Relaxed structures from a DFT study of Ga on Hf's site near the interface of amorphous HfO2 on amorphous InGaZnO4

They can include metastable forms and reference structures, such as a clean host or a free molecule. Learned potentials proposed many of the starting structures, and made any amorphous part.

A periodic cell (Ga21Hf39In20O160Zn20, net moment 1 μB), relaxed in HSE06:
260
Lattice="11 0 0 0 11 0 0 0 26.3517" pbc="T T T"
O 6.043 8.396 0.108
In 1.62 9.44 0.053
O 4.367 5.72 0.408
O 5.298 0.071 0.513
O 3.344 8.326 0.613
Ga 0.817 4.193 0.742
O 10.32 5.423 0.757
Zn 5.234 2.011 1.028
In 9.052 2.439 1.047
O 0.13 7.911 1.138
O 7.78 9.737 1.464
Zn 6.955 7.464 1.576
O 7.188 5.397 1.664
In 4.755 9.544 1.76
In 9.771 9.459 1.842
O 0.776 10.292 1.848
O 1.83 5.401 1.908
In 1.952 1.052 2.015
Zn 7.272 0.491 2.085
O 6.858 2.471 2.144
O 0.979 2.924 2.172
Ga 9.011 5.543 2.203
In 3.629 6.597 2.15
O 3.766 2.151 2.324
O 8.745 7.418 2.344
Ga 0.711 6.787 2.481
O 9.259 3.751 2.738
O 5.329 7.758 2.749
O 9.189 0.978 2.753
Zn 2.922 3.784 2.913
Zn 6.217 4.157 2.915
O 3.239 10.441 2.896
O 2.031 7.83 3.136
O 4.53 4.892 3.45
O 5.91 10.856 3.414
O 10.501 5.964 3.616
Ga 1.652 9.606 3.571
Zn 4.28 0.891 3.787
In 0.131 3.906 3.87
O 10.299 9.276 3.919
Zn 8.239 2.411 3.959
O 1.22 0.587 4.122
O 7.659 5.968 4.536
In 9.107 7.584 4.522
In 10.192 0.337 4.591
O 2.017 4.071 4.639
In 5.792 7.149 4.7
Ga 6.851 10.354 4.886
O 6.762 3.247 4.986
O 3.707 6.844 4.968
O 7.268 8.617 4.988
O 10.19 2.659 5.214
O 8.194 0.621 5.307
O 2.051 9.415 5.442
O 3.733 1.671 5.45
In 3.667 4.848 5.56
Ga 7.256 4.784 5.88
In 2.007 0.588 6.114
Zn 5.424 2.135 6.096
Ga 3.009 8.018 6.144
O 5.646 5.587 6.309
O 5.969 0.066 6.353
O 9.911 7.484 6.462
O 10.95 10.726 6.504
O 4.743 8.47 6.757
Zn 0.384 8.774 6.763
Ga 10.621 3.034 6.97
Ga 7.734 0.949 7.131
O 0.062 4.749 7.441
O 8.329 4.866 7.381
O 1.814 7.413 7.383
Ga 4.862 10.134 7.502
O 0.987 1.901 7.615
O 3.299 4.498 7.574
Ga 9.751 6.077 7.586
O 6.479 2.244 7.703
Zn 5.558 6.952 7.72
O 3.122 10.699 7.726
O 9.189 2.15 7.793
Zn 1.744 5.593 8.079
O 8.451 10.576 8.118
In 10.391 0.366 8.448
O 7.183 7.266 8.7
O 0.584 9.523 8.842
In 7.793 3.459 8.932
O 5.745 10.411 9.06
Zn 2.03 2.248 9.165
Ga 4.197 4.53 9.258
O 4.504 6.432 9.255
O 10.227 6.662 9.327
In 7.544 9.173 9.285
Ga 2.359 9.984 9.277
Zn 5.49 1.384 9.465
O 3.93 2.676 9.558
O 6.096 4.474 9.994
O 3.628 8.9 10.02
O 2.393 5.388 10.101
Ga 10.883 8.314 10.066
O 2.148 0.462 10.292
O 7.166 1.958 10.284
O 10.082 0.905 10.406
Ga 3.148 7.128 10.535
O 9.014 3.958 10.593
In 6.308 6.588 10.553
O 9.263 9.004 10.606
Ga 9.61 5.685 10.783
O 1.342 2.746 10.943
O 1.383 7.897 11.056
O 6.466 8.758 11.09
Ga 4.907 9.834 11.118
O 5.028 0.663 11.316
In 8.314 0.672 11.366
Zn 0.64 0.627 11.561
In 3.376 1.841 11.579
Ga 1.694 4.402 11.618
O 8.157 6.421 11.613
Zn 6.747 3.344 11.699
O 10.998 5.212 11.889
O 4.527 6.729 11.86
O 3.47 3.915 12.149
In 9.859 3.234 12.452
In 8.573 8.449 12.543
O 0.291 9.959 12.556
O 4.236 9.417 12.802
O 7.927 2.174 12.881
Ga 4.433 5.231 12.887
Ga 1.05 8.334 12.943
O 8.044 10.506 12.998
O 6.15 4.524 13.131
O 10.778 1.578 13.202
O 2.643 1.037 13.335
O 10.384 7.493 13.323
O 2.009 6.719 13.435
Zn 5.532 8.284 13.525
O 1.161 3.924 13.589
Zn 7.732 5.787 13.671
O 7.228 7.634 13.834
O 9.393 4.61 13.956
Zn 10.3 10.728 13.954
Hf 0.226 5.74 14.097
Zn 3.264 10.337 14.152
Hf 1.436 2.142 14.478
Hf 7.413 0.972 14.612
O 4.246 5.54 14.71
O 1.839 8.872 14.736
O 5.647 2.27 15.082
Hf 2.977 7.168 15.264
O 4.713 8.227 15.347
Hf 5.647 4.249 15.4
O 8.958 10.888 15.358
O 0.663 0.322 15.499
O 7.338 5.178 15.599
O 8.44 2.364 15.685
O 6.089 10.842 15.725
O 1.632 5.697 15.796
O 2.874 2.644 15.865
O 10.184 6.03 15.867
O 0.117 2.784 15.968
Hf 9.163 4.289 16.141
O 3.341 10.76 16.056
Hf 9.987 1.155 16.547
Hf 4.522 1.275 16.537
Hf 1.309 9.758 16.72
Hf 5.844 9.056 16.796
O 7.508 8.041 16.965
O 2.38 7.882 17.139
O 10.781 8.292 17.109
O 5.404 4.316 17.34
Hf 0.559 6.435 17.395
Hf 1.747 3.376 17.505
O 10.855 4.374 17.635
O 10.508 10.641 17.808
O 8.279 4.646 17.901
O 5.08 7.439 17.925
O 5.861 1.487 18.045
Hf 6.721 6.147 18.184
Hf 9.045 8.754 18.168
O 9.317 1.969 18.268
O 3.472 2.284 18.261
O 2.258 10.306 18.352
O 2.073 5.185 18.526
O 5.098 9.948 18.524
O 7.961 10.407 18.539
O 1.029 2.092 18.791
Hf 3.526 8.54 19.032
Hf 5.241 3.225 19.158
Hf 9.756 3.764 19.23
O 8.101 7.223 19.248
O 10.556 6.257 19.26
Hf 9.68 0.405 19.648
Hf 6.325 0.262 19.748
Hf 2.588 0.858 19.692
O 5.793 5.332 19.702
O 1.649 7.846 19.721
O 9.978 9.108 19.984
O 6.848 2.536 20.189
Hf 1.362 5.867 20.331
O 4.58 1.264 20.372
O 8.549 4.769 20.438
O 3.002 9.958 20.634
O 0.533 0.237 20.652
O 9.658 2.233 20.711
O 0.31 4.173 20.698
O 4.248 7.61 20.655
O 4.198 3.808 20.792
O 8.111 0.162 20.918
Hf 9.256 6.597 20.896
Hf 0.768 9.177 21.125
O 2.317 2.015 21.383
O 6.01 9.89 21.436
Hf 4.641 5.715 21.576
Hf 0.409 2.353 21.693
O 0.132 7.015 21.747
Hf 7.568 3.57 21.784
O 2.543 5.879 21.921
O 8.007 7.773 21.904
Hf 4.158 2.316 22.318
O 6.475 5.204 22.278
Hf 4.172 9.216 22.264
Hf 7.896 9.739 22.367
O 2.104 8.63 22.594
O 10.163 9.55 22.616
O 8.897 5.409 22.802
O 4.068 0.212 22.861
O 6.191 2.406 22.889
O 5.049 7.378 23.091
O 4.136 4.237 23.214
O 8.707 2.841 23.304
O 0.231 1.254 23.388
O 0.397 3.359 23.529
Hf 1.516 6.886 23.459
Hf 7.237 6.68 23.555
O 8.466 0.049 23.982
O 7.189 8.723 24.069
O 3.191 2.049 24.245
Ga 10.178 10.264 24.307
Hf 9.628 4.371 24.392
Hf 7.361 1.889 24.543
O 0.112 5.79 24.529
O 3.939 9.29 24.53
O 6.129 0.267 24.577
O 2.988 6.263 24.659
Hf 4.173 0.244 24.902
O 5.899 5.859 24.891
O 0.772 8.205 24.903
Hf 1.255 1.856 25.039
O 8.556 6.272 25.133
Hf 3.903 4.343 25.164
Hf 4.556 7.421 25.298
O 0.405 10.956 25.437
O 8.177 3.56 25.683
O 9.331 9.101 25.724
Hf 7.336 9.958 25.749
O 5.466 3.064 25.758
Hf 10.241 7.176 25.795
O 2.163 3.651 25.955
O 10.71 2.869 26.091
O 2.581 0.587 26.31
O 7.986 0.959 26.344
Zn 6.688 4.748 26.266

A periodic cell (Ga41Hf79In40O320Zn40, charge +1), relaxed in HSE06:
520
Lattice="11 11 0 -11 11 0 0 0 26.3517" pbc="T T T"
In -9.383 9.473 0.011
O -3.011 12.022 0.043
O 7.975 12.028 0.003
O -4.952 8.388 0.086
O 6.083 8.429 0.132
In 1.732 9.292 0.242
O 4.362 5.79 0.422
O 4.368 16.728 0.44
O -5.718 11.07 0.515
O 5.223 11.105 0.483
O -7.667 8.336 0.625
Ga 0.812 4.241 0.746
O -0.71 5.449 0.724
O 3.461 8.305 0.658
Ga 0.852 15.267 0.703
O -0.585 16.552 0.892
In -1.342 13.009 0.963
Zn 5.276 13.025 1.006
In -1.916 2.487 1.051
O 0.202 7.887 1.121
Zn -5.84 13.019 1.079
O 0.18 18.962 1.112
Zn 6.976 7.405 1.548
O -3.304 9.736 1.502
O 7.772 9.809 1.479
Zn -4.034 7.549 1.624
O -3.803 16.355 1.649
O -3.815 5.464 1.722
In -6.272 9.563 1.798
In 4.875 9.568 1.794
O -10.289 10.347 1.758
In -1.244 20.432 1.81
O 1.827 5.422 1.918
In -1.272 9.52 1.898
O 0.777 10.257 1.854
In 1.95 12.014 1.887
Zn -3.761 11.551 2.006
O 0.744 13.759 1.964
O 1.852 16.31 1.959
Zn 7.319 11.559 2.136
In -9.112 12.052 2.068
O 0.921 2.948 2.156
Ga -1.986 5.587 2.209
In 3.66 6.616 2.199
O 3.706 13.153 2.213
O 6.828 13.502 2.152
Ga -2 16.452 2.228
In 3.607 17.616 2.182
O -2.207 7.469 2.322
O -2.234 18.396 2.316
O -7.324 13.133 2.352
O -4.354 13.38 2.378
Ga 0.642 17.714 2.41
Ga 0.732 6.809 2.524
O -1.748 3.798 2.739
O -1.721 11.768 2.663
O -1.748 14.61 2.652
O -5.686 7.767 2.764
O 5.392 7.758 2.758
O 3.252 10.456 2.821
O 9.196 12.05 2.784
Zn 2.883 3.79 2.902
O -7.836 10.409 2.903
Zn 3.004 14.792 2.883
Zn -4.822 15.172 2.894
Zn 6.266 15.184 2.971
O 2.055 7.873 3.123
O 1.956 18.766 3.119
O 4.496 4.893 3.418
O -5.149 10.807 3.381
O 5.906 10.884 3.414
O 4.553 15.884 3.476
O -0.498 5.994 3.626
Ga -9.428 9.547 3.557
Ga 1.671 9.65 3.585
O -0.529 16.887 3.613
Zn 4.246 11.92 3.737
Zn -6.743 11.872 3.785
Zn -2.882 13.415 3.842
In 0.124 14.81 3.782
In 0.122 3.933 3.88
O -0.633 20.267 3.881
O -0.671 9.268 3.952
Zn 8.3 13.465 4.023
O -9.82 11.589 4.118
O 1.241 11.598 4.089
O -3.318 16.97 4.514
In -1.852 18.563 4.495
O 2.007 4.113 4.637
O -3.321 5.994 4.563
In -1.88 7.604 4.559
In 10.175 11.321 4.596
In -0.794 11.357 4.605
O 2.015 14.988 4.554
In -5.216 7.166 4.717
In 5.847 7.202 4.715
Ga -4.162 10.367 4.835
O 3.745 6.882 4.91
Ga 6.856 10.381 4.889
O 3.681 17.829 4.948
O -3.724 8.634 4.968
O 7.332 8.656 4.965
O -4.257 14.273 5.036
O 6.79 14.281 5.002
O -0.834 2.696 5.222
O -2.83 11.67 5.218
O -0.762 13.607 5.193
O 8.199 11.641 5.32
O -8.984 9.396 5.427
O 2.105 9.463 5.427
O 3.757 12.71 5.409
In 3.704 4.883 5.499
O -7.283 12.648 5.45
In 3.635 15.829 5.538
Ga -3.739 4.818 5.914
Ga -3.729 15.807 5.88
Ga -8.007 8.01 6.126
Ga 3.045 8.047 6.098
In -9.006 11.572 6.098
In 2.025 11.628 6.093
Zn -5.597 13.159 6.087
Zn 5.443 13.155 6.095
O -5.363 5.609 6.302
O -5.024 11.078 6.318
O 5.973 11.094 6.349
O -5.33 16.649 6.285
O -1.077 18.48 6.443
O -1.084 7.49 6.507
O -0.028 10.726 6.493
O -0.062 21.722 6.502
O -6.266 8.488 6.709
O 4.777 8.505 6.713
Zn 0.401 8.779 6.766
Zn 0.385 19.77 6.773
Ga -0.367 14.037 6.941
Ga -0.384 3.045 6.979
Ga -3.28 11.969 7.073
Ga 7.735 11.963 7.15
O 1.845 7.419 7.316
O 0.059 4.761 7.444
O -2.675 4.879 7.423
O 0.072 15.749 7.419
O -2.665 15.879 7.383
O 1.821 18.411 7.389
O 3.344 4.482 7.494
Ga -6.143 10.154 7.466
Ga 4.868 10.158 7.497
O 0.982 1.902 7.594
Ga -1.255 6.087 7.638
O 0.997 12.909 7.598
O 3.294 15.489 7.551
Ga -1.237 17.077 7.576
Zn -5.46 6.981 7.704
Zn 5.592 7.003 7.7
O -7.889 10.703 7.715
O 3.129 10.726 7.707
O -4.54 13.238 7.708
O 6.486 13.26 7.718
O -1.808 2.166 7.819
O -1.816 13.156 7.75
Zn 1.773 5.588 7.96
O -2.557 10.587 8.049
O 8.453 10.582 8.115
Zn 1.745 16.592 8.084
In -0.622 11.369 8.421
In 10.392 11.365 8.449
O -3.832 7.308 8.672
O 7.197 7.288 8.701
O 0.579 9.512 8.826
O 0.58 20.521 8.841
In -3.198 14.446 8.92
In -3.194 3.467 8.972
O -5.272 10.433 9.031
Zn 2.041 2.222 9.136
Ga 4.259 4.544 9.149
O 5.756 10.421 9.051
O 4.507 6.45 9.194
Ga 2.348 10.007 9.25
Zn 2.033 13.267 9.15
Ga 4.208 15.536 9.24
O 4.491 17.441 9.229
In -3.469 9.216 9.258
In 7.549 9.19 9.302
Ga -8.647 9.992 9.274
O -0.775 17.658 9.32
O -0.793 6.631 9.394
Zn -5.527 12.404 9.458
Zn 5.507 12.393 9.478
O 3.941 13.687 9.544
O -7.091 13.731 9.58
O -4.904 15.484 9.927
O 2.376 5.434 9.957
O -7.377 8.91 10.008
O 3.624 8.92 9.976
O 6.107 15.505 9.987
Ga -0.138 8.319 10.066
O 2.396 16.384 10.09
Ga -0.119 19.31 10.069
O -8.87 11.472 10.292
O 2.146 11.477 10.27
O -3.847 12.962 10.293
O 7.167 12.973 10.321
O -0.921 11.916 10.374
O 10.082 11.878 10.406
In -4.7 6.626 10.519
In 6.295 6.587 10.532
Ga 3.144 7.153 10.461
Ga 3.141 18.133 10.515
O -1.752 9.044 10.581
O -1.988 14.948 10.581
O -1.743 19.981 10.615
O -2.045 3.951 10.739
Ga -1.411 16.68 10.769
O 1.301 2.762 10.892
Ga -1.404 5.668 10.876
O 1.347 13.756 10.929
O 1.381 7.888 11.028
O 1.385 18.878 11.043
O -4.545 8.797 11.069
O 6.454 8.757 11.095
Ga 4.892 9.828 11.11
Ga -6.111 9.862 11.104
O 5.022 11.65 11.307
O -6.031 11.697 11.287
Ga 1.66 4.465 11.367
In -2.671 11.684 11.364
In 8.333 11.699 11.4
Zn 0.639 11.655 11.534
O -2.87 6.471 11.609
Zn -10.379 11.601 11.575
In -7.678 12.885 11.59
In 3.387 12.854 11.554
Ga 1.681 15.414 11.614
O -2.872 17.399 11.606
Zn -4.279 14.321 11.699
Zn 6.864 14.415 11.723
O -6.475 6.741 11.836
O 4.479 6.703 11.786
O 0.042 5.165 11.943
O -0.024 16.218 11.883
O 3.457 14.917 12.151
O 3.225 3.964 12.269
In -2.442 8.487 12.53
O 0.297 9.973 12.522
In -1.146 14.251 12.463
In -2.436 19.422 12.547
O 0.282 20.922 12.528
In -1.077 3.231 12.64
O -6.787 9.432 12.783
O 4.212 9.388 12.787
Ga 4.334 5.251 12.866
Ga 1.038 8.338 12.908
O -3.056 13.185 12.883
O 7.969 13.176 12.935
Ga 4.432 16.24 12.852
Ga 1.047 19.316 12.933
O -2.981 10.529 12.995
O 8.096 10.509 13.032
O -4.97 15.485 13.078
O -0.162 1.517 13.249
O -0.193 12.597 13.188
O 6.141 15.538 13.153
O -0.639 7.507 13.261
O 2.681 12.041 13.315
O -0.629 18.494 13.334
O 1.979 6.728 13.43
O -8.294 12.074 13.378
O 1.981 17.709 13.434
Zn -5.491 8.323 13.521
Zn 5.538 8.309 13.528
Zn -3.354 5.856 13.648
O 1.148 14.942 13.573
Zn -3.376 16.737 13.649
O 7.208 7.607 13.827
O -3.793 7.699 13.844
O -1.735 4.734 13.946
Zn 10.262 10.676 13.948
O -1.653 15.635 13.949
O 0.806 3.81 13.992
Zn -0.639 10.743 13.959
Hf 0.22 5.766 14.129
Zn -7.748 10.329 14.148
Zn 3.268 10.347 14.139
Hf 0.188 16.742 14.103
Hf 1.485 13.167 14.445
Hf 1.511 2.059 14.625
Hf -3.551 11.981 14.611
O 4.215 5.609 14.682
O 1.827 8.898 14.715
Hf 7.464 12.003 14.65
O 4.201 16.559 14.673
O 1.856 19.856 14.738
O -5.276 13.256 15.09
O 5.74 13.298 15.125
Hf 2.969 7.224 15.247
O 4.716 8.269 15.346
Hf 2.953 18.164 15.262
O -6.316 8.249 15.351
O -1.992 10.914 15.35
O 8.915 10.879 15.434
O -10.426 11.145 15.425
Hf -5.526 15.212 15.436
Hf 5.548 15.266 15.417
O 0.701 11.332 15.475
O -3.791 16.112 15.57
O -2.347 2.435 15.664
O -3.796 5.273 15.669
O -4.904 10.835 15.731
O 6.097 10.864 15.724
O -2.49 13.379 15.67
O 1.616 5.778 15.781
O 2.967 13.697 15.814
O 1.605 16.695 15.801
O -0.862 6.1 15.87
O -7.886 13.819 15.858
O -0.855 17.035 15.878
O 3.353 10.78 16.045
O -7.733 10.857 16.035
O 0.23 13.779 15.96
Hf -1.98 4.433 16.106
Hf -1.944 15.335 16.134
O 0.615 2.321 16.44
Hf -0.955 12.2 16.538
Hf -6.429 12.269 16.538
Hf 4.542 12.281 16.532
Hf -0.985 1.095 16.616
Hf -9.685 9.725 16.734
Hf 1.311 9.773 16.709
Hf -5.158 9.052 16.786
Hf 5.852 9.075 16.789
O -3.504 8.029 16.949
O 7.516 8.066 16.966
O 2.404 7.918 17.134
O -0.204 8.297 17.1
O -0.225 19.278 17.14
O 2.379 18.876 17.15
Hf 0.547 6.43 17.379
O -5.661 15.297 17.387
O 5.335 15.318 17.355
Hf 0.535 17.405 17.408
O -0.179 4.322 17.499
Hf 1.757 14.374 17.457
Hf 1.862 3.347 17.638
O -0.168 15.356 17.612
O -0.496 10.643 17.779
O -2.77 4.642 17.927
O -5.934 7.442 17.931
O 5.082 7.454 17.925
O 10.515 10.622 17.888
O -2.767 15.68 17.906
Hf -1.956 8.751 18.132
O -5.104 12.498 18.07
O 5.868 12.494 18.054
Hf -4.316 6.158 18.181
O 3.468 13.279 18.245
Hf -4.301 17.151 18.214
Hf -1.962 19.764 18.18
O -1.621 1.954 18.329
O 2.261 10.316 18.342
O -1.69 12.979 18.255
O -7.53 13.158 18.275
O -8.749 10.309 18.378
O 2.045 5.22 18.526
O -5.912 9.956 18.508
O 5.103 9.96 18.521
O -3.049 10.394 18.52
O 2.055 16.171 18.521
O 7.97 10.428 18.589
O 1.023 13.038 18.676
Hf -7.481 8.517 19.05
Hf 3.528 8.562 19.003
O 1.145 2.316 19.243
Hf -1.252 3.821 19.181
O -0.468 6.213 19.225
O -2.909 7.217 19.225
Hf -5.729 14.209 19.201
Hf 5.215 14.225 19.162
Hf -1.193 14.756 19.25
O -0.434 17.196 19.29
O -2.913 18.228 19.25
Hf -1.32 11.415 19.603
O -5.22 5.322 19.706
O 1.617 7.873 19.67
Hf -4.653 11.221 19.737
Hf 9.642 11.408 19.718
Hf 2.549 11.879 19.677
O -5.218 16.325 19.734
O 1.661 18.816 19.748
Hf 6.305 11.28 19.763
Hf -8.325 11.805 19.769
O -1.03 9.075 19.939
O -1.043 20.026 20.018
O 6.832 13.531 20.191
O -4.12 13.579 20.219
Hf 1.366 5.943 20.329
O -6.357 12.27 20.402
O 4.552 12.282 20.37
O -2.414 15.778 20.431
Hf 1.356 16.791 20.352
O -2.446 4.781 20.457
O 4.185 7.582 20.641
O 2.996 9.957 20.614
O 0.517 11.214 20.607
O -1.358 2.282 20.744
O 0.274 4.293 20.714
O -6.722 7.604 20.672
O -7.94 9.938 20.65
O -10.487 11.212 20.675
O -1.296 13.199 20.693
O 0.36 15.069 20.713
O -6.844 14.789 20.807
O 4.151 14.817 20.78
Hf -1.759 6.616 20.884
O -2.874 11.155 20.903
Hf -1.748 17.633 20.897
O 8.079 11.189 20.972
Hf 0.756 9.189 21.058
Hf 0.753 20.138 21.128
Hf 0.532 2.439 21.412
O -4.967 9.87 21.419
O 5.987 9.886 21.435
O 2.259 13.015 21.39
Hf 4.643 5.713 21.601
O -8.598 12.832 21.556
Hf 4.648 16.702 21.567
O 0.128 7.061 21.715
Hf -3.422 3.55 21.779
Hf -3.374 14.596 21.791
O 0.136 17.995 21.762
O -3.045 7.769 21.876
Hf 0.358 13.241 21.855
O 2.555 16.898 21.928
O -3.015 18.785 21.924
O 2.5 5.889 21.971
Hf 4.17 9.216 22.239
O -4.513 5.198 22.274
Hf -6.797 9.21 22.283
Hf -3.073 9.726 22.348
Hf 4.128 13.319 22.309
O -4.522 16.197 22.283
Hf 7.869 9.749 22.407
Hf -6.773 13.323 22.362
O -0.878 9.522 22.546
O 2.071 8.68 22.586
O 2.114 19.636 22.598
O -0.867 20.538 22.598
O -2.092 5.488 22.844
O 4.04 11.218 22.84
O -2.107 16.429 22.775
O -6.814 11.203 22.892
O -4.731 13.44 22.94
O 6.167 13.412 22.867
O -5.909 7.405 23.123
O 5.055 7.357 23.058
O 4.143 4.257 23.247
O -2.111 13.745 23.175
O 4.145 15.255 23.194
O 0.17 1.888 23.417
O -2.354 2.932 23.398
O 0.388 3.342 23.414
Hf 1.535 6.956 23.432
O 0.617 11.775 23.43
O 0.47 14.346 23.529
Hf 1.522 17.892 23.46
Hf -3.792 6.7 23.552
Hf -3.753 17.671 23.561
O 8.475 11.024 24.017
O -2.433 11.056 23.975
O -3.72 8.747 24.087
O 7.164 8.723 24.102
Ga 10.163 10.163 24.318
O -7.77 13.03 24.264
O 3.268 13.098 24.303
Hf -1.298 15.346 24.314
Hf -0.555 10.364 24.356
Hf -1.417 4.456 24.453
O 0.101 5.944 24.54
O 3.971 9.266 24.483
Hf -3.499 12.867 24.494
O -7.069 9.294 24.559
O -4.811 11.287 24.609
O 6.123 11.301 24.576
Hf 7.268 12.988 24.605
O 0.126 16.827 24.565
O 2.955 6.387 24.69
O 2.989 17.256 24.667
O -5.125 5.839 24.894
O 0.645 8.57 24.887
Hf -6.782 11.238 24.925
Hf 4.138 11.228 24.866
O -5.105 16.862 24.907
O 0.731 19.253 24.873
Hf 1.211 13.021 24.973
Hf 1.374 1.898 25.105
O -10.479 11.008 25.142
Hf 3.957 15.339 25.139
O -2.438 17.315 25.145
Hf 3.944 4.425 25.217
O -2.472 6.32 25.182
Hf -6.464 7.42 25.338
Hf 4.612 7.455 25.307
O -2.873 14.599 25.411
Hf 7.34 10.015 25.749
O 5.555 14.072 25.719
O -2.815 3.649 25.761
Hf -0.808 7.241 25.834
Hf -3.685 9.962 25.789
Hf -0.76 18.175 25.811
O -1.651 20.146 25.775
O -1.667 9.18 25.863
O -0.145 11.707 25.906
O -5.619 14.143 25.893
O -0.317 14.246 25.932
O -0.263 2.935 26.039
O 2.189 3.706 25.973
O 2.233 14.647 25.996
O 2.416 11.345 26.131
Zn -4.243 15.686 26.233
Zn -4.31 4.837 26.33
O -8.429 11.611 26.334
